Relaxed structures from a DFT study of the aqueous cleavage of the Ga-As bond of Ga(OH)2(H2O)-AsH2 (a cluster model of GaAs) by OH⁻; 3 further explicit waters, hydrolysis

They can include metastable forms and fragments. Learned potentials proposed many of the starting structures.

The products' complex (1 As, 1 Ga, 13 H and 7 O atoms, charge -1, singlet), relaxed in B3LYP-D4 in a continuum of water:
22
pbc="F F F"
O -0.612 1.07 0.715
Ga -0.837 -0.075 -0.749
O -1.689 -1.558 -0.008
O -1.934 0.662 -2.06
As 1.088 3.221 -2.164
O 0.727 -0.293 2.648
O -0.975 -2.494 2.389
O 0.805 -0.634 -1.459
O 2.466 -1.259 0.638
H -0.167 1.882 0.428
H -1.838 -2.258 -0.659
H -1.488 1.423 -2.462
H 0.15 -1.089 2.696
H 0.702 2.065 -3.081
H -0.295 3.281 -1.525
H 0.261 0.277 1.981
H -1.767 -2.459 2.945
H -1.274 -2.173 1.491
H 1.634 2.293 -1.086
H 1.213 0.103 -1.94
H 1.897 -1.042 -0.142
H 1.936 -0.939 1.402

An intermediate (1 As, 1 Ga, 13 H and 7 O atoms, charge -1, singlet), relaxed in B3LYP-D4 in a continuum of water:
22
pbc="F F F"
O 3.174 1.018 0.792
Ga 1.675 -0.046 0.593
O 1.344 -0.236 -1.2
O 1.743 -1.697 1.455
As -0.291 1.155 1.625
O -2.331 0.802 -1.863
O -0.903 -2.53 0.911
O 0.127 2.145 -1.939
O -1.035 -1.384 -1.473
H 3.419 1.112 1.725
H 0.472 -0.722 -1.344
H -2.801 0.981 -1.035
H 1.911 -1.593 2.404
H -0.243 2.654 1.613
H -0.553 0.867 3.075
H -1.851 -0.098 -1.711
H -0.979 -2.122 -0.007
H 0.014 -2.311 1.186
H 0.662 1.351 -1.695
H -0.792 1.79 -1.925
H -1.631 0.88 1.01
H -1.13 -2.016 -2.199

An intermediate (1 As, 1 Ga, 13 H and 7 O atoms, charge -1, singlet), relaxed in B3LYP-D4 in a continuum of water:
22
pbc="F F F"
O -1.187 0.719 1.144
Ga -0.995 -0.962 0.379
O -0.996 -2.392 1.536
O -2.257 -1.063 -0.969
As 2.718 -0.588 1.998
O 0.851 1.21 -1.967
O -1.798 0.988 -2.674
O 0.742 -0.976 -0.508
O 0.904 2.33 0.576
H -1.292 0.657 2.105
H -0.184 -2.377 2.068
H -2.227 -1.908 -1.442
H -2.362 1.722 -2.385
H 3.53 -1.881 1.865
H 1.678 -1.263 2.902
H 0.124 1.763 0.828
H 0.845 -0.18 -1.128
H -2.023 0.234 -2.064
H 1.471 -0.87 0.227
H 0.89 1.77 -1.155
H -0.096 1.236 -2.253
H 1.665 1.83 0.918
